DFT results

[r²SCAN+rVV10] glassy LaSrOx (La:Sr = 58:42) (remark: a learned potential made the glass; this method failed its lab check; its conductivities tend to be low): vibrational thermal conductivity at 100 K in the Allen–Feldman model = 0.453 W/m-K, vibrational thermal conductivity at 150 K in the Allen–Feldman model = 0.567 W/m-K, vibrational thermal conductivity at 200 K in the Allen–Feldman model = 0.634 W/m-K, vibrational thermal conductivity at 250 K in the Allen–Feldman model = 0.674 W/m-K, vibrational thermal conductivity at 400 K in the Allen–Feldman model = 0.729 W/m-K, vibrational thermal conductivity at 500 K in the Allen–Feldman model = 0.743 W/m-K
[r²SCAN+rVV10] glassy LaAlGeOx (La:Al:Ge = 40:38:22) (remark: a learned potential made the glass; this method failed its lab check; its conductivities tend to be low): vibrational thermal conductivity at 600 K in the Allen–Feldman model = 0.806 W/m-K
[r²SCAN+rVV10] glassy SiSrNaOx (Si:Sr:Na = 55:24:21) (remark: a learned potential made the glass; this method failed its lab check; its conductivities tend to be low): vibrational thermal conductivity at 600 K in the Allen–Feldman model = 0.725 W/m-K
[r²SCAN+rVV10] glassy Ga–In–Se (13 at.% Ga, 8 at.% In and 79 at.% Se) (remark: a learned potential made the glass; this method failed its lab check; its conductivities tend to be low): vibrational thermal conductivity at 600 K in the Allen–Feldman model = 0.156 W/m-K
[r²SCAN+rVV10] glassy hafnium tantalum silicon oxide (Ta/(Hf+Ta+Si) = 0.09, Si/(Hf+Ta+Si) = 0.06) (remark: a learned potential made the glass; this method failed its lab check; its conductivities tend to be low): vibrational thermal conductivity at 100 K in the Allen–Feldman model = 0.408 W/m-K, vibrational thermal conductivity at 150 K in the Allen–Feldman model = 0.566 W/m-K, vibrational thermal conductivity at 200 K in the Allen–Feldman model = 0.689 W/m-K, vibrational thermal conductivity at 250 K in the Allen–Feldman model = 0.779 W/m-K, vibrational thermal conductivity at 400 K in the Allen–Feldman model = 0.927 W/m-K, vibrational thermal conductivity at 500 K in the Allen–Feldman model = 0.974 W/m-K
[r²SCAN+rVV10] glassy SiCN (atomic ratio Si:C:N = 39:25:36, mass density 3.017 g cm⁻³) (remark: a learned potential made the glass; this method failed its lab check; its conductivities tend to be low): vibrational thermal conductivity at 100 K in the Allen–Feldman model = 0.527 W/m-K, vibrational thermal conductivity at 150 K in the Allen–Feldman model = 0.870 W/m-K, vibrational thermal conductivity at 200 K in the Allen–Feldman model = 1.13 W/m-K, vibrational thermal conductivity at 250 K in the Allen–Feldman model = 1.32 W/m-K, vibrational thermal conductivity at 400 K in the Allen–Feldman model = 1.64 W/m-K, vibrational thermal conductivity at 500 K in the Allen–Feldman model = 1.75 W/m-K
[r²SCAN+rVV10] glassy In–P–Te (16 at.% In, 12 at.% P and 72 at.% Te) (remark: a learned potential made the glass; this method failed its lab check; its conductivities tend to be low): vibrational thermal conductivity at 100 K in the Allen–Feldman model = 0.123 W/m-K, vibrational thermal conductivity at 150 K in the Allen–Feldman model = 0.127 W/m-K, vibrational thermal conductivity at 200 K in the Allen–Feldman model = 0.129 W/m-K, vibrational thermal conductivity at 250 K in the Allen–Feldman model = 0.130 W/m-K, vibrational thermal conductivity at 400 K in the Allen–Feldman model = 0.130 W/m-K, vibrational thermal conductivity at 500 K in the Allen–Feldman model = 0.131 W/m-K
[r²SCAN+rVV10] glassy Si-Y-Zr-O-N (cation ratio Si:Y:Zr = 53:24:23, N/(N+O) = 0.3) (remark: a learned potential made the glass; this method failed its lab check; its conductivities tend to be low): vibrational thermal conductivity at 600 K in the Allen–Feldman model = 0.964 W/m-K
[r²SCAN+rVV10] glassy Ge–Sb–S (27 at.% Ge, 38 at.% Sb and 35 at.% S) (remark: a learned potential made the glass; this method failed its lab check; its conductivities tend to be low): vibrational thermal conductivity at 100 K in the Allen–Feldman model = 0.147 W/m-K, vibrational thermal conductivity at 150 K in the Allen–Feldman model = 0.158 W/m-K, vibrational thermal conductivity at 200 K in the Allen–Feldman model = 0.163 W/m-K, vibrational thermal conductivity at 250 K in the Allen–Feldman model = 0.165 W/m-K, vibrational thermal conductivity at 400 K in the Allen–Feldman model = 0.168 W/m-K, vibrational thermal conductivity at 500 K in the Allen–Feldman model = 0.169 W/m-K
[r²SCAN+rVV10] glassy NbTiTaOx (Nb:Ti:Ta = 35:35:30) (remark: a learned potential made the glass; this method failed its lab check; its conductivities tend to be low): vibrational thermal conductivity at 600 K in the Allen–Feldman model = 0.982 W/m-K
[r²SCAN+rVV10] glassy La-Zr-O-N (cation ratio La:Zr = 90:10, N/(N+O) = 0.39) (remark: a learned potential made the glass; this method failed its lab check; its conductivities tend to be low): vibrational thermal conductivity at 600 K in the Allen–Feldman model = 0.746 W/m-K
[r²SCAN+rVV10] glassy SiGeTiBaOx (Si:Ge:Ti:Ba = 50:22:22:6) (remark: a learned potential made the glass; this method failed its lab check; its conductivities tend to be low): vibrational thermal conductivity at 100 K in the Allen–Feldman model = 0.392 W/m-K, vibrational thermal conductivity at 150 K in the Allen–Feldman model = 0.516 W/m-K, vibrational thermal conductivity at 200 K in the Allen–Feldman model = 0.598 W/m-K, vibrational thermal conductivity at 250 K in the Allen–Feldman model = 0.656 W/m-K, vibrational thermal conductivity at 400 K in the Allen–Feldman model = 0.760 W/m-K, vibrational thermal conductivity at 500 K in the Allen–Feldman model = 0.799 W/m-K
[r²SCAN+rVV10] glassy SiSe (atomic ratio Si:Se = 50:50) (remark: a learned potential made the glass; this method failed its lab check; its conductivities tend to be low): vibrational thermal conductivity at 600 K in the Allen–Feldman model = 0.218 W/m-K
[r²SCAN+rVV10] glassy Si-Zr-O-N (cation ratio Si:Zr = 78:22, N/(N+O) = 0.76) (remark: a learned potential made the glass; this method failed its lab check; its conductivities tend to be low): vibrational thermal conductivity at 100 K in the Allen–Feldman model = 0.406 W/m-K, vibrational thermal conductivity at 150 K in the Allen–Feldman model = 0.633 W/m-K, vibrational thermal conductivity at 200 K in the Allen–Feldman model = 0.810 W/m-K, vibrational thermal conductivity at 250 K in the Allen–Feldman model = 0.943 W/m-K, vibrational thermal conductivity at 400 K in the Allen–Feldman model = 1.18 W/m-K, vibrational thermal conductivity at 500 K in the Allen–Feldman model = 1.27 W/m-K
[r²SCAN+rVV10] glassy SiBZnOx (Si:B:Zn = 54:36:10) (remark: a learned potential made the glass; the cells have voids; this method failed its lab check; its conductivities tend to be low): vibrational thermal conductivity at 600 K in the Allen–Feldman model = 0.906 W/m-K
[r²SCAN+rVV10] glassy Si-La-O-N (cation ratio Si:La = 72:28, N/(N+O) = 0.69) (remark: a learned potential made the glass; this method failed its lab check; its conductivities tend to be low): vibrational thermal conductivity at 100 K in the Allen–Feldman model = 0.341 W/m-K, vibrational thermal conductivity at 150 K in the Allen–Feldman model = 0.509 W/m-K, vibrational thermal conductivity at 200 K in the Allen–Feldman model = 0.637 W/m-K, vibrational thermal conductivity at 250 K in the Allen–Feldman model = 0.733 W/m-K, vibrational thermal conductivity at 400 K in the Allen–Feldman model = 0.901 W/m-K, vibrational thermal conductivity at 500 K in the Allen–Feldman model = 0.959 W/m-K
[r²SCAN+rVV10] glassy Ge–Te–S (29 at.% Ge, 7 at.% Te and 64 at.% S) (remark: a learned potential made the glass; this method failed its lab check; its conductivities tend to be low): vibrational thermal conductivity at 600 K in the Allen–Feldman model = 0.197 W/m-K
[r²SCAN+rVV10] glassy SiBN (atomic ratio Si:B:N = 79:10:11, mass density 2.330 g cm⁻³) (remark: a learned potential made the glass; this method failed its lab check; its conductivities tend to be low): vibrational thermal conductivity at 100 K in the Allen–Feldman model = 0.442 W/m-K, vibrational thermal conductivity at 150 K in the Allen–Feldman model = 0.589 W/m-K, vibrational thermal conductivity at 200 K in the Allen–Feldman model = 0.674 W/m-K, vibrational thermal conductivity at 250 K in the Allen–Feldman model = 0.724 W/m-K, vibrational thermal conductivity at 400 K in the Allen–Feldman model = 0.791 W/m-K, vibrational thermal conductivity at 500 K in the Allen–Feldman model = 0.808 W/m-K
[r²SCAN+rVV10] glassy Hf-Y-O-N (cation ratio Hf:Y = 78:22, N/(N+O) = 0.33) (remark: a learned potential made the glass; this method failed its lab check; its conductivities tend to be low): vibrational thermal conductivity at 600 K in the Allen–Feldman model = 0.938 W/m-K
[r²SCAN+rVV10] glassy TaZrOx (Ta:Zr = 69:31) (remark: a learned potential made the glass; this method failed its lab check; its conductivities tend to be low): vibrational thermal conductivity at 600 K in the Allen–Feldman model = 0.889 W/m-K
[r²SCAN+rVV10] glassy PbBiTeOx (Pb:Bi:Te = 50:30:20) (remark: a learned potential made the glass; this method failed its lab check; its conductivities tend to be low): vibrational thermal conductivity at 600 K in the Allen–Feldman model = 0.378 W/m-K
[r²SCAN+rVV10] amorphous Zn42Ge29W20Ga9 oxide (remark: a learned potential made the glass; this method failed its lab check; its conductivities tend to be low): vibrational thermal conductivity at 100 K in the Allen–Feldman model = 0.367 W/m-K, vibrational thermal conductivity at 150 K in the Allen–Feldman model = 0.468 W/m-K, vibrational thermal conductivity at 200 K in the Allen–Feldman model = 0.532 W/m-K, vibrational thermal conductivity at 250 K in the Allen–Feldman model = 0.577 W/m-K, vibrational thermal conductivity at 400 K in the Allen–Feldman model = 0.651 W/m-K, vibrational thermal conductivity at 500 K in the Allen–Feldman model = 0.676 W/m-K
[r²SCAN+rVV10] glassy SnZnWOx (Sn:Zn:W = 48:34:18) (remark: a learned potential made the glass; this method failed its lab check; its conductivities tend to be low): vibrational thermal conductivity at 100 K in the Allen–Feldman model = 0.397 W/m-K, vibrational thermal conductivity at 150 K in the Allen–Feldman model = 0.519 W/m-K, vibrational thermal conductivity at 200 K in the Allen–Feldman model = 0.601 W/m-K, vibrational thermal conductivity at 250 K in the Allen–Feldman model = 0.657 W/m-K, vibrational thermal conductivity at 400 K in the Allen–Feldman model = 0.747 W/m-K, vibrational thermal conductivity at 500 K in the Allen–Feldman model = 0.775 W/m-K
[r²SCAN+rVV10] glassy YZrHfOx (Y:Zr:Hf = 43:43:14) (remark: a learned potential made the glass; this method failed its lab check; its conductivities tend to be low): vibrational thermal conductivity at 600 K in the Allen–Feldman model = 1.09 W/m-K
[r²SCAN+rVV10] glassy Si–Se (33 at.% Si and 67 at.% Se) (remark: a learned potential made the glass; this method failed its lab check; its conductivities tend to be low): vibrational thermal conductivity at 100 K in the Allen–Feldman model = 0.129 W/m-K, vibrational thermal conductivity at 150 K in the Allen–Feldman model = 0.147 W/m-K, vibrational thermal conductivity at 200 K in the Allen–Feldman model = 0.158 W/m-K, vibrational thermal conductivity at 250 K in the Allen–Feldman model = 0.165 W/m-K, vibrational thermal conductivity at 400 K in the Allen–Feldman model = 0.175 W/m-K, vibrational thermal conductivity at 500 K in the Allen–Feldman model = 0.178 W/m-K
[r²SCAN+rVV10] glassy LaSrOx (La:Sr = 72:28) (remark: a learned potential made the glass; this method failed its lab check; its conductivities tend to be low): vibrational thermal conductivity at 100 K in the Allen–Feldman model = 0.443 W/m-K, vibrational thermal conductivity at 150 K in the Allen–Feldman model = 0.560 W/m-K, vibrational thermal conductivity at 200 K in the Allen–Feldman model = 0.629 W/m-K, vibrational thermal conductivity at 250 K in the Allen–Feldman model = 0.671 W/m-K, vibrational thermal conductivity at 400 K in the Allen–Feldman model = 0.728 W/m-K, vibrational thermal conductivity at 500 K in the Allen–Feldman model = 0.743 W/m-K
[r²SCAN+rVV10] amorphous Ta54Ti36Si10 oxide (remark: a learned potential made the glass; this method failed its lab check; its conductivities tend to be low): vibrational thermal conductivity at 600 K in the Allen–Feldman model = 0.938 W/m-K
[r²SCAN+rVV10] glassy Si3B2 (mass density 2.215 g cm⁻³) (remark: a learned potential made the glass; this method failed its lab check; its conductivities tend to be low): vibrational thermal conductivity at 100 K in the Allen–Feldman model = 0.406 W/m-K, vibrational thermal conductivity at 150 K in the Allen–Feldman model = 0.553 W/m-K, vibrational thermal conductivity at 200 K in the Allen–Feldman model = 0.639 W/m-K, vibrational thermal conductivity at 250 K in the Allen–Feldman model = 0.691 W/m-K, vibrational thermal conductivity at 400 K in the Allen–Feldman model = 0.761 W/m-K, vibrational thermal conductivity at 500 K in the Allen–Feldman model = 0.780 W/m-K
[r²SCAN+rVV10] glassy Hf-Sr-Sc-O-N (cation ratio Hf:Sr:Sc = 64:22:14, N/(N+O) = 0.18) (remark: a learned potential made the glass; this method failed its lab check; its conductivities tend to be low): vibrational thermal conductivity at 600 K in the Allen–Feldman model = 0.830 W/m-K
[r²SCAN+rVV10] glassy Ge–Te–Se (36 at.% Ge, 32 at.% Te and 32 at.% Se) (remark: a learned potential made the glass; this method failed its lab check; its conductivities tend to be low): vibrational thermal conductivity at 100 K in the Allen–Feldman model = 0.130 W/m-K, vibrational thermal conductivity at 150 K in the Allen–Feldman model = 0.137 W/m-K, vibrational thermal conductivity at 200 K in the Allen–Feldman model = 0.139 W/m-K, vibrational thermal conductivity at 250 K in the Allen–Feldman model = 0.141 W/m-K, vibrational thermal conductivity at 400 K in the Allen–Feldman model = 0.142 W/m-K, vibrational thermal conductivity at 500 K in the Allen–Feldman model = 0.143 W/m-K
[r²SCAN+rVV10] glassy Ge–Sb–Te–Se (20 at.% Ge, 38 at.% Sb, 23 at.% Te and 19 at.% Se) (remark: a learned potential made the glass; this method failed its lab check; its conductivities tend to be low): vibrational thermal conductivity at 100 K in the Allen–Feldman model = 0.146 W/m-K, vibrational thermal conductivity at 150 K in the Allen–Feldman model = 0.152 W/m-K, vibrational thermal conductivity at 200 K in the Allen–Feldman model = 0.155 W/m-K, vibrational thermal conductivity at 250 K in the Allen–Feldman model = 0.156 W/m-K, vibrational thermal conductivity at 400 K in the Allen–Feldman model = 0.157 W/m-K, vibrational thermal conductivity at 500 K in the Allen–Feldman model = 0.158 W/m-K
[r²SCAN+rVV10] amorphous Ti52La48 oxide (remark: a learned potential made the glass; this method failed its lab check; its conductivities tend to be low): vibrational thermal conductivity at 100 K in the Allen–Feldman model = 0.419 W/m-K, vibrational thermal conductivity at 150 K in the Allen–Feldman model = 0.576 W/m-K, vibrational thermal conductivity at 200 K in the Allen–Feldman model = 0.690 W/m-K, vibrational thermal conductivity at 250 K in the Allen–Feldman model = 0.771 W/m-K, vibrational thermal conductivity at 400 K in the Allen–Feldman model = 0.901 W/m-K, vibrational thermal conductivity at 500 K in the Allen–Feldman model = 0.942 W/m-K